Computed values

GeSb₄Te₄ (space group P-3m1) / rev-vdW-DF2 / formation energy from the elements -0.1 eV/atom
nitratine (NaNO3) (space group R-3c), -1% biaxial strain in the (0001) plane / DFT-PBE / strain energy 0.703 meV/atom / mean in-plane stress σ∥ (positive = tensile) -0.608 GPa